Computed values

* free-standing (001) slab of monoclinic (P21/c) HfO2 with 6 cation layers, 2×1 cell, bare, doped with 2 Al for Hf and 1 O vacancy per 53 Å² cell, dopants in the second cation layer: PBEsol on r²SCAN+rVV10 geometries (remark: not checked against measurements) solution energy relative to corundum and monoclinic HfO2 0.944 eV per Al, change in vacuum-level offset upon doping (face nearer the dopants minus far face) -0.10 eV